formula & space group & system & method & remark & result \\
\hline
amorphous 1:4:1 indium-gallium-zinc oxide & - & O atom (bonded to 1 In and 2 Ga; 2.88 Å from the defect) at an O vacancy (charge 0; the missing O was bonded to 3 Ga; nearest metals Ga at 2.2 Å, Ga at 2.3 Å, Ga at 2.3 Å, Zn at 2.8 Å and Ga at 3.1 Å) & HSE06 on r²SCAN geometries & such values missed their lab check; a learned potential made the glass; includes a lasting rearrangement of the glass & quadrupole coupling C_Q of ¹⁷O 6.45 MHz \\
HF2⁻-mediated In–N bond scission in the InN model cluster InCl2(H2O)-NHIn(OH)2(H2O) in water & - & explicit solvation by 3 further H2O, 1 mol dm⁻³ etchant, mechanism in which the metal first coordinates the new ligand & ωB97M-V/C-PCM//B3LYP-D4 & this method missed its lab check; the metal has fewer neighbors than in many solids, so may react far more easily than its film; the metal may hold too few waters; ωB97M-V's barriers on metals are below measured ones; forms with a further bridge, which can be much lower, were left out & Gibbs energy barrier at 25 °C (largest rise from the reactants or any minimum reached first, even off the path) 72.3 kJ/mol; log10 of the Eyring rate per bond in s⁻¹ (25 °C, 1 mol/L of etchant) 0.1 \\
Sn at the coincidence interface of Cu(111) with two sheets of 2H-MoS2 & - & one solute atom per 1.04 nm², matched at 19:12 surface cells, rotated by 6.6°, MoS2 strained by -0.2% and -0.2% & RPBE+D4 & the same calculation in r2SCAN missed its lab check; an idealized interface, with no sites tried inside the MoS2 & Rice-Wang change in the work of separation per solute atom (negative if embrittling) (solute on the Cu fracture surface) -1.56 eV \\
B atom replacing Si at the coincident-lattice interface between tetragonal MoSi2(110) and the N-terminated (000-1) face of wurtzite AlN & - & one solute atom per 0.71 nm², with AlN strained -2.8% and -3.1% to fit a 4:9 surface-cell match at 0.1° rotation & DFT (r2SCAN) & not checked against measurements; an idealized interface, with no sites tried inside the AlN; the fracture surfaces are metastable; the conductor would break within itself first & free-surface segregation energy from a substitutional site in bulk MoSi2 (negative if bound) (solute on the MoSi2 fracture surface) -1.48 eV \\
Si-substituted wurtzite Zn0.67Mg0.33O (cation-site fraction 4.17%) with compensating cation vacancies (cation-site fraction 4.17%) & - & fully relaxed, single Zn28Mg16Si2O48 SQS & DFT (LDA) & not checked against measurements & static permittivity perpendicular to c (at fixed strain) 7.76; static permittivity along c (at fixed strain) 8.81 \\
amorphous In2O3 & - & O atom (neighbours In at 2.15 Å (which has 5 O), In at 2.16 Å (6 O), In at 2.25 Å (4 O), In at 2.34 Å (5 O); 2.33 Å from the defect) at an O vacancy (charge 0; the missing O was bonded to 4 In; nearest metals In at 1.7 Å, In at 2.2 Å, In at 2.3 Å, In at 2.6 Å and In at 3.8 Å), 1 eV smearing, energy calibration from the experimental ZnO peak position & r²SCAN with a full core hole & not checked against measurements; a learned potential made the glass; it may ionize in a larger cell; includes a lasting rearrangement of the glass & peak cross-section of the O K-edge absorption (1st of 3 peaks) 1.09 Mb; peak cross-section of the O K-edge absorption (2nd of 3 peaks) 0.63 Mb; peak cross-section of the O K-edge absorption (3rd of 3 peaks) 0.62 Mb \\
rutile TiO2 & P42/mnm & F on O's site next to F on O's site, charge +1, spin 1/2, about C1 symmetry, nucleus: Ti with 6 O at 1.86 to 2.03 Å, 2.87 Å from the atom with the most spin & DD-PBE0 on HSE06 geometries & hardly checked against measurements for such a metal; this charge is never the stable one; much of the isotropic part may be the PAW potential's error; the orbital term is left out, and may be large & isotropic ⁴⁷Ti hyperfine coupling a 3.37 MHz \\
CuAl2 & I4/mcm & C16 structure, in tension along [100], other stresses relaxed & RPBE & - & true tensile stress (at 1% tensile strain) 1.40 GPa; true tensile stress (at 2.5% tensile strain) 3.48 GPa; true tensile stress (at 5% tensile strain) 6.32 GPa; true tensile stress (at 7.5% tensile strain) 9.13 GPa; true tensile stress (at 8.8% tensile strain) 9.47 GPa; true tensile stress (at 10% tensile strain) 10.0 GPa \\
OH-terminated α-cristobalite SiO2(101) with 4.9 single Si-OH groups per nm² & - & band of the C-C stretch of CH bonded to two C (mixed with the bend of CH bonded to two C; the 3rd highest in wavenumber of 4 such; one mode per cell) at the reacting site after the step O-H* + SiPh(OMe)3 → O-SiPh(OMe)2* + MeOH, 1.6 nm² supercell & rev-vdW-DF2 & such values missed their lab check in r2SCAN+rVV10; the product may have lower forms & harmonic wavenumber 1294 cm-1 \\
monoclinic HfO2, space group P21/c, doped with gadolinium (6.25% of cation sites) and containing 1.56% compensating oxygen vacancies & - & epitaxially strained to the (111) plane of the polar phase at -1% biaxial strain, in its own lowest-energy orientation, single Hf30Gd2O63 SQS & DFT (LDA) & not checked against measurements; the monoclinic phase is strongly distorted & energy relative to the polar Pca21 film 31.8 meV per formula unit \\
amorphous In-Ga-Zn oxide (In:Ga:Zn = 2:2:1) & - & mean spectrum of 8 random O atoms, defect-free, quenched sample 6, 1 eV broadening, energy scale calibrated to ZnO's measured peak & r²SCAN with a full core hole & not checked against measurements; a learned potential made the glass & peak cross-section of the O K-edge absorption (1st of 2 peaks) 0.94 Mb; peak cross-section of the O K-edge absorption (2nd of 2 peaks) 0.77 Mb \\
5-atom Pd nucleus on a substrate-free MoS2 monolayer with one S vacancy for every 16 top S sites & - & most stable configuration found, no reaction with the surface & rev-vdW-DF2 & the same calculation in r2SCAN+rVV10 missed its lab check; each separated part has a vacancy of its own & binding energy per atom against isolated adatoms (positive if bound) -1.19 eV; energy to detach one atom as an isolated adatom -1.31 eV; energy to split into adsorbed clusters of 3 and 2 atoms -0.86 eV \\
gaseous PtMe3(NH2) & - & name: amidotrimethylplatinum & B2GP-PLYP-D3(BJ)//ωB97X-D3(BJ) & not checked against measurements; an electronic state is unsure; lacks the spin-orbit correction & anion vertical detachment energy 3.15 eV \\
amorphous Si2N2O surface with 1.7 NH2/nm², 3.4 OH/nm² and 3.4 NH/nm² & - & etch step (*N)(*O)2Si(NH2) + HF(g) + NH3(g) → (*N)(*O)SiF(NH2) + *OH + NH3(g) (HF breaking the Si-O back bond, with NH3 as the proton's relay), site: Si, initial bonds: O 1.63 Å, O 1.64 Å, N 1.71 Å, N 1.72 Å, bond broken: 1.63 Å, cell area: 1.18 nm² & RPBE//r²SCAN+rVV10 & r2SCAN+rVV10 missed its lab check on barriers; a higher saddle may lie on the way; a proton is already shared or passed in the adsorbed state; its edge-sharing tetrahedra may be unusually reactive; one patch of a glass that a learned potential made; one site of one small amorphous model; other bonds change too; the saddle covers only a later part of the step; the surface is metastable, as it has a lower form & activation barrier (from the adsorbed state) 1.29 eV \\
Rh diffusion in bulk hcp Ru & - & - & DFT-PBEsol & the same calculation in r2SCAN missed its lab check & migration barrier of the pair of substitutional Rh and a vacancy on Ru sites 2.47 eV \\
individual vanadium atom adsorbed on TiN(111) with a full oxygen adlayer continuing the nitrogen sublattice & - & - & transition-state theory on r²SCAN+rVV10 & this method missed its lab check on barriers; functionals disagree on its spin; an idealized termination & rate per path of hopping in the easiest direction (25 °C) 0.39 s⁻¹; rate per path of hopping in the easiest direction (100 °C) 170 s⁻¹; rate per path of hopping in the easiest direction (250 °C) 180000 s⁻¹; rate per path of hopping in the easiest direction (400 °C) 8.2e+06 s⁻¹ \\
Ga3AlP4 & P-43m & La on Ga's site, an ordered alloy & DFT (r2SCAN) & - & Bader charge of the La atom (defect charge +1) 1.70 e; Bader charge of the La atom (defect charge 0) 1.69 e \\
amorphous GaZnO_x (Ga/Zn = 1/2) & - & O atom (bonded to 2 Ga and 1 Zn; 2.82 Å from the defect) at an O vacancy holding one H (charge -1; as H on metal; the missing O was bonded to 3 Ga; nearest metals Ga at 1.5 Å, Ga at 1.9 Å, Ga at 2.0 Å, Zn at 2.5 Å and Zn at 3.4 Å) & HSE06 on r²SCAN geometries & such values missed their lab check; a learned potential made the glass; it may ionize in a larger cell; metals trap two of the electrons, and in HSE06 such forms are almost never as stable as charge +1; the sign means little, as η is near 1 & quadrupole coupling C_Q of ¹⁷O 5.48 MHz \\
PbZrO3 & Pbam & Fe on Zr's site & DFT (r2SCAN) & - & distance from the Fe atom to its nearest neighbour, O (charge +3) 1.79 Å; displacement of the Fe atom from the lattice site (charge +3) 0.10 Å; distance from the Fe atom to its nearest neighbour, O (charge +1) 1.82 Å; displacement of the Fe atom from the lattice site (charge +1) 0.05 Å; distance from the Fe atom to its nearest neighbour, O (charge 0) 1.83 Å; displacement of the Fe atom from the lattice site (charge 0) 0.08 Å \\
surface reaction H2O* + Br* → HBr* + OH* on the Si-terminated Mo5Si3(110) surface & - & - & harmonic transition-state theory on rev-vdW-DF2 & this method missed its lab check on barriers; the path's real top is probably higher; only an estimate, as no saddle converged & log10 of the forward rate constant in s⁻¹ (200 °C, per site at unit coverages) 3.7; log10 of the forward rate constant in s⁻¹ (300 °C, per site at unit coverages) 5.4; log10 of the forward rate constant in s⁻¹ (400 °C, per site at unit coverages) 6.5; log10 of the backward rate constant in s⁻¹ (300 °C, per site at unit coverages) 12.5 \\
RuCl2(CO)3* + H* → RuCl(CO)3* + HCl* on RuAl(110) (Al/Ru termination) & - & - & r²SCAN+rVV10//rev-vdW-DF2 & the same calculation in rev-vdW-DF2 missed its lab check; the barrier may be too low, as DFT didn't follow the whole path; the saddle is mainly another motion than the bond's breaking; the slab's lower magnetic state isn't used & activation barrier from the separately adsorbed reactants 1.78 eV \\
interstitial boron at the coincidence boundary between IrAl(110) and the Ta-terminated (0001) surface of WC-type TaN & - & one solute atom per 1.14 nm², with TaN strained -0.4% and -4.2% to fit a 9:16 surface-cell match at 5.9° rotation & DFT (r2SCAN) & this method missed its lab check; an idealized interface, with no sites tried inside the TaN; the host has moments that may be an artifact; the conductor would break within itself first & Rice-Wang change in the work of separation per solute atom (negative if embrittling) (solute on the TaN fracture surface) 0.01 eV; change in the work of separation per area (solute on the TaN fracture surface) 0.00 J/m² \\
pristine Rh(111) & - & band of the antisymmetric B-F stretch of F bonded to B (one mode per cell) at the reacting site before the step F* + BF2* → BF3 (earlier: BF3 dissociates at its bond to F), 1.0 nm² supercell & DFT-PBEsol & - & mean length of the stretching bonds 1.351 Å \\
BH3 adsorbed on Mo(110) precovered with 10.7 O per nm² & - & 1.12 nm² cell & RPBE//rev-vdW-DF2 & the same calculation in rev-vdW-DF2 missed its lab check on clean surfaces; the layer rearranges into a higher form than its reference, and a lower one may exist; the layer has a lower arrangement that the search missed & adsorption energy (negative if bound) -1.64 eV; change in adsorption energy from the clean surface (positive if weaker) 0.80 eV \\